{"formula": "hexagonal ZrFe6Ge4Si2", "sg": "P6/mmm, hexagonal", "xc": "DFT (PBEsol)", "remark": "doubtful", "DOS within ~0.4 eV of EF [states/eV per atom]": 0.906, "largest local magnetic moment (spin contribution) [μ_B]": 1.418}
{"formula": "orthorhombic Hf6Co4Cu5Au", "sg": "Amm2, orthorhombic", "case": "-0.8% strain applied along the [001] axis", "xc": "DFT (PBEsol)", "DOS within ~0.4 eV of EF [states/eV per atom]": 0.738, "elastic strain energy [meV atom⁻¹]": 0.424, "applied uniaxial stress (σ > 0 for tension) [GPa]": -1.134}
{"formula": "monoclinic HfZr2TaSe8", "sg": "P2/m, monoclinic", "case": "+2.4% strain applied along the [100] axis", "xc": "r2SCAN+D3(BJ)", "DOS within ~0.4 eV of EF [states/eV per atom]": 0.312, "elastic strain energy [meV atom⁻¹]": 5.045, "applied uniaxial stress (σ > 0 for tension) [GPa]": 2.757}
{"formula": "orthorhombic La4Sc4Ge4CN", "sg": "Cmmm, orthorhombic", "case": "+1.6% strain applied along the [100] axis", "xc": "SG4", "DOS within ~0.4 eV of EF [states/eV per atom]": 0.507}
{"formula": "orthorhombic TaRuP", "sg": "Pnma, orthorhombic", "xc": "hybrid DFT (HSE06)", "DOS within ~0.4 eV of EF [states/eV per atom]": 0.185}
{"formula": "NiSn2", "sg": "Fmmm", "xc": "DFT (r2SCAN)", "DOS within ~0.4 eV of EF [states/eV per atom]": 0.423}
{"formula": "MgPd4Zn2Ga", "sg": "Cmmm", "case": "at 8 GPa", "xc": "DFT (r2SCAN)", "DOS within ~0.4 eV of EF [states/eV per atom]": 0.282}
{"formula": "trigonal Ti4Al2CN", "sg": "P-31m, trigonal", "xc": "DFT (PBEsol)", "DOS within ~0.4 eV of EF [states/eV per atom]": 0.419}